DFT results

PET-MAD-S 1.6 (machine-learned potential) gives Ag6Cr2O8BrCl [P4mm] (remark: doubtful: the cell and its end members may not have kept one structure) an energy of mixing from Ag3CrO4Cl and Ag3CrO4Br in the P4/nmm structure of 0.353 meV/atom.